Computed values

α-quartz SiO2(10-10) with 7.6 vicinal silanols per nm², after replacing 7.6 OH per nm² by F, 1.31 nm² cell; r2SCAN+rVV10; ΔE<sub>vac</sub> vs. the unmodified surface (referenced to the potential deep in the slab) 0.89 eV